First-principles data

MACE-MPA-0 (machine-learned potential) run on Rh2CoAl3 [P4/mmm] finished: c44 = 120.1 GPa, Hill-averaged Poisson ratio = 0.272, polycrystalline longitudinal sound velocity = 6.829 km/s, transverse acoustic velocity vT in polycrystalline form = 3.820 km/s, Debye temperature from elastic constants = 539.7 K
SevenNet-0 (machine-learned potential) run on CaN2SrZn [I4mm] finished: c44 = 20.43 GPa, Hill-averaged Poisson ratio = 0.290, polycrystalline longitudinal sound velocity = 5.039 km/s, transverse acoustic velocity vT in polycrystalline form = 2.739 km/s, Debye temperature from elastic constants = 347.3 K
EAM (force field) run on Pt3Au2 [R-3m] finished: c44 = 40.35 GPa, Hill-averaged Poisson ratio = 0.396, polycrystalline longitudinal sound velocity = 3.507 km/s, transverse acoustic velocity vT in polycrystalline form = 1.453 km/s, Debye temperature from elastic constants = 191.6 K
PET-OMat-S (machine-learned potential) run on Mg2SeTe [I-42d] finished: c44 = 19.44 GPa, Hill-averaged Poisson ratio = 0.348, polycrystalline longitudinal sound velocity = 4.107 km/s, transverse acoustic velocity vT in polycrystalline form = 1.981 km/s, Debye temperature from elastic constants = 212.1 K
PET-OMat-S (machine-learned potential) run on Sc4Pt3Ga [R-3m] finished: c44 = 21.95 GPa, Hill-averaged Poisson ratio = 0.384, polycrystalline longitudinal sound velocity = 4.110 km/s, transverse acoustic velocity vT in polycrystalline form = 1.781 km/s, Debye temperature from elastic constants = 227.2 K
SevenNet-l3i5 (machine-learned potential) run on Zr5Zn [P4/mmm] finished: c44 = 35.86 GPa, Hill-averaged Poisson ratio = 0.382
PET-OMat-S (machine-learned potential) run on Co3AgCu2 [P3m1] finished: c44 = 45.77 GPa, Hill-averaged Poisson ratio = 0.328, polycrystalline longitudinal sound velocity = 4.987 km/s, transverse acoustic velocity vT in polycrystalline form = 2.521 km/s, Debye temperature from elastic constants = 363.2 K
MACE-MPA-0 (machine-learned potential) run on Co7Pt6 [R-3m] finished: c44 = 34.74 GPa, Hill-averaged Poisson ratio = 0.397, polycrystalline longitudinal sound velocity = 4.502 km/s, transverse acoustic velocity vT in polycrystalline form = 1.860 km/s, Debye temperature from elastic constants = 264.9 K
PET-OMat-S (machine-learned potential) run on AgGa2PtSr [P4/nmm] finished: c44 = 21.61 GPa, Hill-averaged Poisson ratio = 0.399, polycrystalline longitudinal sound velocity = 3.367 km/s, transverse acoustic velocity vT in polycrystalline form = 1.380 km/s, Debye temperature from elastic constants = 167.6 K
PET-OMAD-S (machine-learned potential) run on Ag2MgSiTe4 [I-42m] finished: c44 = 19.00 GPa, Hill-averaged Poisson ratio = 0.337, polycrystalline longitudinal sound velocity = 3.507 km/s, transverse acoustic velocity vT in polycrystalline form = 1.739 km/s, Debye temperature from elastic constants = 185.8 K
CHGNet 0.3.0 (machine-learned potential) run on CoCu3O8Pd4 [R-3m] finished: c44 = 15.54 GPa, frequency of the highest optical mode at Γ in the computed cell = 538.6 cm⁻¹, ΔH_mix relative to PdCoO2 (R-3m) and PdCuO2 (R-3m) = -8.217 meV atom⁻¹, Hill-averaged Poisson ratio = 0.417, polycrystalline longitudinal sound velocity = 4.943 km/s, transverse acoustic velocity vT in polycrystalline form = 1.865 km/s
DFT (PBEsol) run on Mo4Nb3W2 [P-3m1] finished: c44 = 132.3 GPa, Hill-averaged Poisson ratio = 0.311, polycrystalline longitudinal sound velocity = 5.864 km/s, transverse acoustic velocity vT in polycrystalline form = 3.070 km/s, Debye temperature from elastic constants = 405.5 K
PET-MAD-S 1.6 (machine-learned potential) run on GeSi5W3 [I4mm] finished: c44 = 176.5 GPa, Hill-averaged Poisson ratio = 0.164, polycrystalline longitudinal sound velocity = 6.396 km/s, transverse acoustic velocity vT in polycrystalline form = 4.056 km/s, Debye temperature from elastic constants = 556.2 K
PET-OMat-S (machine-learned potential) run on CsKSe [P4/nmm] finished: c44 = 5.05 GPa, Hill-averaged Poisson ratio = 0.314, polycrystalline longitudinal sound velocity = 2.542 km/s, transverse acoustic velocity vT in polycrystalline form = 1.325 km/s, Debye temperature from elastic constants = 127.5 K
PET-OMAD-S (machine-learned potential) run on P2ScZr [R-3m] finished: c44 = 100.2 GPa, Hill-averaged Poisson ratio = 0.271, polycrystalline longitudinal sound velocity = 6.709 km/s, transverse acoustic velocity vT in polycrystalline form = 3.762 km/s, Debye temperature from elastic constants = 476.5 K
PET-OMat-S (machine-learned potential) run on CdP2Rb4 [R-3m] finished: c44 = 3.75 GPa, Hill-averaged Poisson ratio = 0.309, polycrystalline longitudinal sound velocity = 2.712 km/s, transverse acoustic velocity vT in polycrystalline form = 1.426 km/s, Debye temperature from elastic constants = 137.0 K